Calculated properties

PBE+U run on MnCaO₂ (C2/m, no. 12) finished: net magnetic moment μ = 0.0 μB/atom
DFT (PBEsol) run on MnTlF₄ (P4̄3m, no. 215) finished: net magnetic moment μ = 0.0 μB/atom
DFT (PBE) run on NiPd (R-3m) finished: net magnetic moment μ = 0.5 μB/atom
DFT (PBEsol) run on Sn₆Fe₆Nb (P6/mmm, no. 191) finished: net magnetic moment μ = 1.0 μB/atom